First-principles data

LiGdO$_{2}$ (Pnma) by rigid-ion Morse (force field) => volume 12.8 Å3/atom